Calculated properties

r²SCAN gives substitutional Y on the Ti site in amorphous TiB₂ (sample mean, one value per site) (remark: not checked against measurements; a learned potential made the glass; some hops end in hardly any well; sites were chosen for an easy hop of the host's atom) an energy barrier for hopping into an adjacent Ti vacancy of 1.07 eV.

transition-state theory on r2SCAN+rVV10 gives the reaction OH* + N2H4 → NHNH2* + H2O (surface group's replacement) on hydroxylated wurtzite ZnO(0001) (5.6 bridging OH nm⁻²) (1.08 nm² supercell) (remark: not checked against measurements; a more strongly bound state lies off this path; the polar slab has an unscreened field; the product isn't quite the equation's; the products lie above the transition state) a log10 of the rate constant in s⁻¹ from the adsorbed state at 100 °C of 11.0, a log10 of the rate constant in s⁻¹ from the adsorbed state at 200 °C of 11.3, a log10 of the rate constant in s⁻¹ from the adsorbed state at 300 °C of 11.5 and a log10 of the rate constant in s⁻¹ from the adsorbed state at 400 °C of 11.6.

RPBE//rev-vdW-DF2 gives CH₃CH₂OH* → CH₃CHOH* + H* on acac-precovered Rh(111) (1.9 acac/nm²) (1.57 nm² cell, acac: acetylacetonate) (remark: the clean surface's cell may differ in width) a transition-state destabilization relative to the clean surface, both energies referenced to the gas (positive = less stable) of 0.41 eV.

optB88-vdW on rev-vdW-DF2 geometries predicts that an ordered monolayer of the carboxylic acid C13H23F3O2 (R-COOH → RCOO* + H*, R = 12,12,12-trifluorododecyl, H* on a surface anion) on unfunctionalized AlN(101̄0) (remark: not checked against measurements; a small difference, which magnifies errors) has a differential reaction energy per molecule from 2.59 to 3.24 molecules/nm² (negative = favorable) of -6.4 eV and a differential reaction energy per molecule from 3.24 to 4.32 molecules/nm² (negative = favorable) of -3.7 eV.